{"compound": "WSnS4", "system": "free-standing 2D crystal", "method": "r2SCAN", "remark": "doubtful", "WF [eV]": 6.1}
{"compound": "ScFeSi", "space_group": "P4/nmm", "system": "(100) surface, 9.7 Å film", "method": "r2SCAN", "remark": "doubtful", "WF [eV]": 4.1}
{"compound": "Ag7In3(100) surface", "space_group": "C2/m", "system": "7.3-Å-thick slab", "method": "r2SCAN+D3(BJ)-ATM", "WF [eV]": 4.3}
{"compound": "Sr3Zn2Sn2(010) surface", "space_group": "Immm", "system": "12.0-Å-thick slab", "method": "r2SCAN", "WF [eV]": 3.4}
{"compound": "NbRuGe(11-20) surface", "space_group": "P-6m2", "system": "8.5-Å-thick slab", "method": "HSE06", "WF [eV]": 4.4}
{"compound": "BaSrCuGe", "system": "thin (11-20)-oriented layer, thickness: approx. 9 Å, indexing: ordered cell, substitution: La for outermost Ba", "method": "r2SCAN", "remark": "doubtful", "WF [eV]": 2.9}
{"compound": "LaN2(010) surface", "space_group": "C2/c", "system": "4.1-Å-thick slab", "method": "r2SCAN+SOC", "WF [eV]": 2.2}
{"compound": "TaMoSe4", "space_group": "Pmma", "system": "sheet, 2 layers", "method": "vdW-DF2", "WF [eV]": 5.9}
{"compound": "Zr3Nb2N5", "space_group": "C2/m", "system": "(100) surface, 18.4 Å film", "method": "HSE06", "WF [eV]": 4.6}
{"compound": "W8Cr(110) surface", "space_group": "I4/mmm", "system": "13.2-Å-thick slab", "method": "HSE06", "WF [eV]": 5.0}
{"compound": "Sc5Fe(100) surface", "space_group": "C2/m", "system": "15.3-Å-thick slab", "method": "MS-PBEl", "WF [eV]": 3.0}
{"compound": "Zr2S3Se", "system": "phosphorus substitutional on sulfur (P_{S}) (site 1 of 3) in a sheet, 1/18 substitution", "method": "HSE06", "WF [eV]": 6.5}
{"compound": "Mg2Pd", "space_group": "I4/mcm", "system": "(101) surface, 10.5 Å film", "method": "r2SCAN+SOC", "WF [eV]": 3.8}
{"compound": "Ir2CoZn", "system": "thin (110)-oriented layer, ~8 Å thick, outermost Co replaced by Ni", "method": "r2SCAN", "remark": "doubtful", "WF [eV]": 5.1}
{"compound": "VO(001) surface", "space_group": "P4/nmm", "system": "17.9-Å-thick slab", "method": "r2SCAN", "WF [eV]": 2.6}
{"compound": "MnAl4(110) surface", "space_group": "I4/m", "system": "13.2-Å-thick slab", "method": "WC", "WF [eV]": 4.0}
{"compound": "PdPt3Ge2(110) surface", "space_group": "Pmc2_1", "system": "9.9-Å-thick slab", "method": "r2SCAN+SOC", "WF [eV]": 4.9}
{"compound": "AgCu2Sn4", "system": "thin (10-11)-oriented layer, thickness: approx. 7 Å, indexing: ordered cell, substitution: In for outermost Sn", "method": "LDA", "WF [eV]": 4.1}
{"compound": "TaOsSb", "system": "thin (110)-oriented layer, thickness: approx. 13 Å, indexing: ordered cell, substitution: As for outermost Sb", "method": "PBEsol", "WF [eV]": 4.3}
{"compound": "NbRu3Ge2(110) surface", "space_group": "P4/mmm", "system": "6.3-Å-thick slab", "method": "PBEsol", "WF [eV]": 4.6}
{"compound": "SrPdSb(11-20) surface", "space_group": "P6_3/mmc", "system": "6.7-Å-thick slab", "method": "r2SCAN", "WF [eV]": 3.7}
{"compound": "SrCo2Sb2(100) surface", "space_group": "I4/mmm", "system": "8.6-Å-thick slab", "method": "PBEsol", "WF [eV]": 4.0}
{"compound": "La2Pt6Zn", "system": "(0001) film, about 12 Å thick (on the ordered crystal's own axes), with Ni for the outermost Pt", "method": "mBEEF", "WF [eV]": 4.4}
{"compound": "Ba3O(110) surface", "space_group": "Cmme", "system": "6.0-Å-thick slab", "method": "HSE06", "WF [eV]": 2.2}
{"compound": "Ca4RhAg3(10-10) surface", "space_group": "R-3m", "system": "4.4-Å-thick slab", "method": "PBEsol", "WF [eV]": 2.6}
{"compound": "La2Pd6B", "space_group": "R-3m", "system": "(0001) surface, 10.3 Å film", "method": "HSE06", "remark": "doubtful", "WF [eV]": 3.9}
{"compound": "PuRu(110) surface", "space_group": "Pm-3m", "system": "4.7-Å-thick slab", "method": "r2SCAN", "remark": "doubtful", "WF [eV]": 3.3}
{"compound": "Hf5In3", "system": "(110) film, about 11 Å thick ({100} on the underlying cubic axes), with Sn for the outermost In", "method": "v2-sregTM", "WF [eV]": 4.0}
{"compound": "W3B2(101) surface", "space_group": "P4/mbm", "system": "5.6-Å-thick slab", "method": "r2SCAN", "WF [eV]": 4.2}
{"compound": "Ca6GaAl(100) surface", "space_group": "I4/mmm", "system": "13.1-Å-thick slab", "method": "LDA", "WF [eV]": 3.1}
{"compound": "CaPtSi(001) surface", "space_group": "P2_13", "system": "12.6-Å-thick slab", "method": "r2SCAN+SOC", "WF [eV]": 3.8}
{"compound": "Ir5Rh4(100) surface", "space_group": "I4/mmm", "system": "12.1-Å-thick slab", "method": "HSE06", "WF [eV]": 4.5}